Simulation summary

Rb$_3$CrH$_6$ (#225), (1 1 0) surface, film thickness 9.3 Å | HSE06 | largest spin moment on one atom 2.431 μB
YVO$_4$ (#141), P substituting for vanadium, substituted fraction x = 1/6 | BEEF-vdW | calculated widest gap near the Fermi level 2.911 eV | calculated gap between filled and empty levels 2.911 eV [expt.: undoped YVO4 (I41/amd): optical gap 4.0 eV (absorption edge, approximate)]
KNaSmTaO$_5$ (#129) | PBEsol | lattice constant a 5.656 Å | lattice constant c 8.242 Å
HfVMn$_4$ (#216) | vdW-DF2 | density of states within about 0.4 eV of the Fermi level 1.444 states/eV per atom | spin polarisation near the Fermi level 5.63 % | largest spin moment on one atom 0.501 μB
CoO$_8$Cl$_2$, Se substituting for Cl in a sheet, substituted fraction x = 1/6 | r2SCAN+rVV10 | net spin moment of the cell 10 μB | largest spin moment on one atom 2.756 μB
ScFe$_2$CP (#63), neutral Fe monovacancy, 30 atoms/cell | r²SCAN | density of states within about 0.4 eV of the Fermi level 0.532 states/eV per atom
Cs$_4$Cu$_3$AgO$_4$ (#42) | PBEsol (remark: doubtful) | static dielectric constant 8.5
Ca$_2$YZn$_3$ (#123), (1 1 0) surface, film thickness 7.6 Å | LDA (remark: doubtful: it includes the strain energy of another functional's geometry) | surface energy 0.97 J/m²
BaMgGa$_3$ (#119), neutral interstitial B, 25 atoms per supercell, pure elements as reference | PBEsol | formation energy 2.08 eV
CaAg$_5$In (#119), neutral Ca monovacancy, 28 atoms/cell | PBEsol | density of states within about 0.4 eV of the Fermi level 0.343 states/eV per atom
W$_3$Sn (#223) | r2SCAN-L | volume 16.9 Å³ per atom
Ba$_6$Au$_2$Al (#69) | PET-OMAD-S (machine-learned potential) | formation energy -0.30 eV per atom
Cd2SnO4 (C2/m), (100) surface, 10.0 Å film | HISS+SOC | calculated smallest direct gap 3.072 eV
Ta$_6$RhSb (#115) | TASK | calculated band gap 0.00 eV
Pt$_4$Ag$_5$ (#139), neutral Pt antisite on the Ag site (next to 6 Ag and 6 Pt), 27 atoms/cell | r2SCAN-L | density of states within about 0.4 eV of the Fermi level 0.729 states/eV per atom
Ba$_2$Ti$_2$O$_5$ (#123), neutral Ti monovacancy, 36 atoms/cell | PBEsol | density of states within about 0.4 eV of the Fermi level 0.312 states/eV per atom